## ZrPdAg in P4/nmm, Mo substituting for Zr, 1 in 8
HSE06 results
remark: doubtful: it includes the strain energy of another functional's geometry
substitution energy: 1.24 eV

## Pb4SnSSe4 in R3m, rhombohedral, substitutional Cl impurity at the S site, 1-in-4 replacement
PBEsol results
substitution energy: -0.28 eV

## ReSeTe, substitutional S impurity at the Se site (site 1 of 2) in a sheet, 1-in-12 replacement
r2SCAN results
substitution energy: -0.38 eV

## chalcopyrite copper aluminum selenide, substitutional Ni impurity at the Cu site, 1-in-16 replacement
HSE06 results
substitution energy: -0.06 eV

## MgCu2SiS4 in Pmn2_1, orthorhombic, substitutional Ag impurity at the Cu site, 1-in-8 replacement
r²SCAN+rVV10+SOC results
substitution energy: 0.46 eV

## LaNiCuGa in R3m, rhombohedral, substitutional Pt impurity at the Ni site, 1-in-8 replacement
HSE06 results
substitution energy: -1.30 eV

## Ba2Ir3AgSn4 in C222, orthorhombic, substitutional Pb impurity at the Sn site (site 1 of 3), 1-in-12 replacement
r²SCAN+SOC results
remark: doubtful: it includes the strain energy of another functional's geometry
substitution energy: 0.70 eV

## MgGd3O in R-3m, Li substituting for Mg, 1 in 6
r2SCAN results
remark: doubtful
substitution energy: 0.73 eV

## NiAs-type titanium(II) selenide in P6_3/mmc, hexagonal, substitutional Sb impurity at the Ti site, 1-in-18 replacement
r2SCAN results
substitution energy: 4.16 eV

## Ta4InC2As in P-6m2, hexagonal, substitutional Sb impurity at the As site, 1-in-4 replacement
HSE06 results
substitution energy: 1.84 eV

## Ag2GeSSe2 in Cmc21, In substituting for Ge, 1 in 6
optPBE-vdW results
remark: doubtful: it includes the strain energy of another functional's geometry
substitution energy: -0.34 eV

## Ti5Te4 in I4/m, tetragonal, substitutional S impurity at the Te site, 1-in-12 replacement
r²SCAN+rVV10 results
remark: doubtful: it includes the strain energy of another functional's geometry
substitution energy: -1.25 eV

## CaZnHf2N4 in Cmcm, orthorhombic, substitutional Li impurity at the Zn site, 1-in-4 replacement
PET-OMAD-S+D3(BJ) (machine-learned potential) results
substitution energy: -0.83 eV

## Fr2ThAt6 in Fm-3m, cubic, substitutional Cl impurity at the At site, 1-in-24 replacement
PBEsol results
substitution energy: -1.18 eV

## PH4I in P4/nmm, tetragonal, substitutional Sb impurity at the P site, 1-in-8 replacement
r²SCAN+D3(BJ) results
substitution energy: 1.87 eV

## L12 AuCu3 in Pm-3m, Si substituting for Cu, 1 in 24
PBEsol results
substitution energy: -0.13 eV